Simulation summary

We ran r²SCAN on a complex of Si-site Mg and Si-site P in α-quartz SiO₂ (net spin 0 μB at charge +1 and 1 μB at charge 0, in a metastable form at charge 0) (remark: it has rearranged away from the named sites; the spin is unsure; one charge would lose its carrier to a band; such energies were too low in their lab check) and found that its vertical optical emission energy, conduction band to defect, charge +1 before capture is 1.29 eV and its Franck-Condon photoionization energy for hole release from charge +1 is 5.31 eV. We ran DD-r²SCAN on La-site Co in A-La₂O₃ (net spin 3 μB at charge -1 and 2 μB at charge -2, in a metastable form at charge -1) (remark: it has rearranged away from the named sites; the host also self-traps holes; such values missed their lab check) and found that its vertical emission energy for radiative hole capture at charge state -2 is 2.93 eV. When a complex of Pt at a substitutional site and interstitial Li in diamond cubic Si (Fd-3m, #227) (net spin 0 μB at charge +1 and 1 μB at charge 0) is calculated with HISS (remark: the spin is unsure; such values missed their lab check), the vertical optical emission energy, conduction band to defect, charge +1 before capture is 0.69 eV, the vertical defect-to-conduction-band transition energy, initial charge 0 is 0.92 eV, the vertical emission energy for radiative hole capture at charge state 0 is 0.50 eV and the Franck-Condon photoionization energy for hole release from charge +1 is 0.73 eV. We ran DD-r²SCAN on a complex of Si-site Mg and a Si-on-N antisite defect in β-Si₃N₄ (P6₃/m, #176) (on the N site with 3 Si neighbours at a mean 1.74 Å, net spin 1 μB at charge +2 and 0 μB at charge +1, in a metastable form at charge +1) (remark: it has rearranged away from the named sites; a lower electronic state was found; such values missed their lab check) and found that its vertical optical emission energy, conduction band to defect, charge +2 before capture is 2.18 eV, its vertical defect-to-conduction-band transition energy, initial charge +1 is 4.10 eV, its vertical emission energy for radiative hole capture at charge state +1 is 2.85 eV and its Franck-Condon photoionization energy for hole release from charge +2 is 4.77 eV.